DFT results

[DFT-r2SCAN] Cl_O in a-InGaZnO4, at an O site originally bonded to In at 2.06 Å, Zn at 2.16 Å, In at 2.21 Å, In at 2.24 Å (remark: a learned potential made the glass; not checked against measurements; one site in one model; includes a lasting rearrangement of the glass): Fermi level, counted upwards from the conduction band minimum, at which the ion takes two electrons and parts into a neutral O vacancy and a distant ion (charge +1) = 0.49 eV